Calculated properties

| Compound | System | Functional | Remark | Result |
|---|---|---|---|---|
| dried amorphous SiO2, with strained, exposed Si and 1.4 free OH per nm² | reaction C6H6N* + H2 → aniline + H* at a full inhibitor layer of aniline (bound by aniline → C6H6N* + H*; 1.4 per nm²), 1.45 nm² cell | r2SCAN+rVV10 | one patch of a glass that a learned potential made; the slab has a lower form | Bader charge of the reacting Si atom at the transition state 3.28 e; Bader charge of the reacting N atom at the transition state -1.44 e |
| pristine Si–Co–Si trilayer-terminated CoSi2(111) | reaction Hf(NMe2)4 → C8H23HfN4* + H* (by C-H scission; Hf(NMe2)4 = tetrakis(dimethylamido)hafnium) at a full inhibitor layer of aniline (bound by aniline → C6H6N* + H*; 3.6 per nm²), less one molecule per cell,, simulation cell cross-section 1.10 nm² | r2SCAN+rVV10 | an unconfirmed saddle | Bader charge of the reacting Si atom at the transition state 0.51 e; Bader charge of the reacting C atom at the transition state 0.55 e; Bader charge of the reacting H atom at the transition state -0.14 e |